Computed values

| compound | symmetry | case | method | remark | result |
|---|---|---|---|---|---|
| W3SiC4 | P-43m, #215 | - | PET-OMat-S (machine-learned potential) | - | heat of formation 0.5 eV/atom |
| NiPtCoFe | Pmmm, #47 | biaxial ε∥ = +0.75%, (001) plane | GGA-PBE | - | length of lattice vector a 3.672 Å; b-axis length 3.690 Å; c 3.708 Å; density 12.18 g/cm³; mean nearest-neighbour (NN) spacing 2.603 Å; smallest first-neighbour distance of nickel 2.603 Å |
| NbYO4 | P2/c, #13 | input structure: Pc, No. 7 | GGA-PBEsol | - | heat of formation -3.3 eV/atom |
| Al2SSe2 | P3m1, #156 | at 3 GPa | vdW-DF-cx | - | volume per atom 20 Å³/atom |
| AgInSe | P4/mmm, #123 | constrained to the InNaSe lattice | WC | - | theoretical energy band gap 0.0 eV |
| Ni2OTe | P3m1 | - | GGA-PBEsol | - | heat of formation -0.3 eV/atom |
| AlGaY2N4 | P3m1, #156 | at 3 GPa | PET-OMat-S (machine-learned potential) | - | lowest Γ-point phonon frequency excluding acoustic modes (imaginary reported as negative) 52.08 cm^-1 |
| Ga2InAl5Sb2As6 | Pm, #6 | - | HSEsol | - | theoretical energy band gap 1.4 eV |
| FeCa2I6 | Fm-3m, #225 | - | PET-MAD-S 1.6 (machine-learned potential) | - | volume per atom 34 Å³/atom |
| AlGaInP3 | Cm, #8 | uniaxial ε_[010] = +1%, ε⊥ = 0 | PBE+D3 | - | theoretical direct gap Eg,dir 1.671 eV |
| Ta8C3N5 | Pmmm, #47 | Pmmm ordering, 54% unlike pairs | GGA-PBE | - | density 14.68 g/cm³; mean nearest-neighbour (NN) spacing 2.202 Å; length of lattice vector a 3.132 Å; b-axis length 4.442 Å; c 12.63 Å |
| ZrNbGe2O8 | P-4m2, #115 | - | GGA-PBE | doubtful | density of states within about 0.4 eV of the Fermi energy 0.172 states/eV per atom |